Q³ α-cristobalite SiO$_{2}$(101) surface (4.9 SiOH nm⁻²), band of the Si-O stretch of OH bonded to Si (mixed with the bend of OH bonded to Si; motion of the slab's own bonds; 2 modes per cell) at the reacting site after the step O-Mo(NMe2)3* → O-MoH(NMe2)2* + MeN=CH2 (earlier: Mo(NMe2)4 binds at O-H and loses NMe2 as HNMe2), lateral cell size 1.6 nm² by rev-vdW-DF2 (remark: such values missed their lab check in r2SCAN+rVV10; the product may have lower forms) → ω$_{harm}$ (intensity-weighted mean) 886 cm-1